Computed values

formula & case & theory & remark & ΔETS (vs. separated reactants) [eV] & activation barrier relative to the adsorbed state [eV] \\
\hline
pristine Cu(111) & reaction [C6H13S]* + HfCp(NMe2)3 → NMe2* + [C6H13S]Hf(C5H5)(NMe2)2 (HfCp(NMe2)3 = (cyclopentadienyl)tris(dimethylamido)hafnium) at a full inhibitor layer of hexanethiol (bound by HexSH → C6H13S* + ½ H2; 6.1 per nm²), 1.48 nm² cell & rev-vdW-DF2//r2SCAN+rVV10 & not checked against measurements; a structure isn't fully relaxed; a surface atom is drawn up, over an unknown barrier; from a constrained structure, not a true saddle & 3.04 & 3.46 \\